First-principles data

reaction MoH2(EtCp)2* → MoH2(EtCp)* + (EtCp)* on Mo(110)
functional: r2SCAN+rVV10//rev-vdW-DF2
remark: the same calculation in rev-vdW-DF2 missed its lab check; an adsorbate's ring lies on the surface, and has nearly left its metal; it probably has a faster way to split
E$_{a}$ from the adsorbed reactant: 0.38 eV

bare GaAs (110) substrate, surface As atom (bonded to 3 Ga, and to Pt of the adsorbate; 0.2 Å below the adsorbate-free surface's top heavy atom) beside intact adsorbed Pt(MeCp)Me3, adsorbate coverage of 0.74 per nm²
functional: r2SCAN ΔSCF on r2SCAN+rVV10 geometries
remark: its lab check passed, but had no case like this; partly dissociated, with a bond stretched by over 18%; its calibration, in a metal, may not carry over
E$_{B}$(As 3d5/2) (adsorbate-free surface E$_{vac}$ = 0, calibrated to one experimental line): 45.75 eV

WSi$_{2}$ in #139, scandium substitutional on silicon (Sc$_\text{Si}$), rich limits from the elemental reference phases or the onset of spontaneous vacancy formation, neglecting secondary compound phases
functional: RPBE on r2SCAN geometries
remark: not checked against measurements; may not be converged with the cell's size
solution energy of Sc under W-rich conditions, relative to bulk Sc: 0.78 eV
solution energy of Sc under Si-rich conditions, relative to bulk Sc: 1.24 eV

Nb single atom + V_Se(top) + V_Se(bottom), nearest pair, in free-standing 1T-HfSe$_{2}$ monolayer
functional: r2SCAN+rVV10
remark: not checked against measurements; the empty opening is metastable
through-plane migration barrier across the sheet from the landing site: 1.36 eV

a-InGaO (In:Ga = 3:1), In atom (bonded to 6 O; 2.52 Å from the defect) at interstitial H (charge -1; as a hydroxyl; nearest metals In at 2.5 Å, Ga at 2.7 Å, In at 2.8 Å, In at 2.8 Å and In at 3.1 Å)
functional: HSE06 on r2SCAN geometries
remark: such values missed their lab check, which had only other elements; a learned potential made the glass; metals trap two of the electrons, and in HSE06 such forms are almost never as stable as charge +1
¹¹⁵In C_Q: -281 MHz

the transition state of the gas-phase abstraction MoH2(EtCp)2 + NH2 → MoH(EtCp)2 + NH3, doublet path
functional: ωB97X-D3(BJ)
d(Mo–H) of the breaking bond: 1.69 angstrom
Mayer bond order of the breaking Mo–H bond: 0.76
length of the developing nitrogen–hydrogen bond: 1.95 angstrom
N–H Mayer bond order (forming bond): 0.17

CoCp(CO)2 adsorbed on bare rutile TiO2(110), 0.87 intact molecules per nm²
functional: rev-vdW-DF2//r2SCAN+rVV10
remark: not checked against measurements; depends on the slab's thickness
ΔE$_{ads}$ (negative means binding): -0.88 eV

chlorinated α-Al$_{2}$O$_{3}$(0001) with surface densities of 5.1 nm⁻² terminal Cl and 5.1 nm⁻² bridging OH, reaction O-H* + SiH2Cl2 → O-SiH2Cl* + HCl (first ligand exchange), computational cell spanning 1.37 nm^2
functional: r2SCAN+rVV10
E$_{HOMO}$ − E$_{vac}$ of the slab before the reaction step: -8.76 eV
position of the initial slab's lowest empty electronic state relative to E$_{vac}$: -2.81 eV
vacuum-referenced highest occupied level of the reacted slab once any volatile product has desorbed: -8.22 eV
lowest unoccupied orbital energy of the slab on the vacuum scale after the step, once any gaseous product has left: -2.84 eV

Al(CH3CH(CH2)CH3)(dmap) adsorbed on Al-terminated NiAl(100), dmap: 1-dimethylamino-2-propoxide
functional: optB88-vdW//rev-vdW-DF2
remark: the same calculation in rev-vdW-DF2 missed its lab check
formation energy relative to Al(s), CH$_{4}$(g), H$_{2}$O(g), NH$_{3}$(g) and H$_{2}$(g): 2.99 eV

HfSiO$_{4}$ in #141, bismuth substitutional on hafnium (Bi$_\text{Hf}$), q = +1
functional: r2SCAN
remark: such values missed their lab check; the frozen core may make Si's shifts 10 to 20% too large
Si 2p ΔBE (initial state, defective minus perfect crystal, 2-atom average at 3.0 Å from the defect center): 0.50 eV
Si 2p ΔBE (initial state, defective minus perfect crystal, 4-atom average at 3.6 Å from the defect center): 0.46 eV

RuSi in #221, helium interstitial (He$_\text{i}$), preferred site, He with 1 Si and 1 Ru as neighbors, referenced to gas-phase He
functional: PBEsol on rescaled r2SCAN geometries
remark: not checked against measurements
energy of solution ΔE$_{sol}$ (ZPE not included): 5.92 eV
ΔE$_{sol}$ (with r2SCAN ZPE correction): 6.05 eV

aqueous cleavage of the Si-O bond of Si(OPO(OH)2)(OSiH3)2-OSiH3 (a cluster model of SiO2) by water (helped by H3PO4), associative pathway, 3 additional explicit waters, etchant concentration 1 mol/L
functional: ωB97M-V/C-PCM//B3LYP-D4
remark: this method missed its lab check
Gibbs free energy of the product complex relative to the separated reactants at 25 °C: 11.5 kJ/mol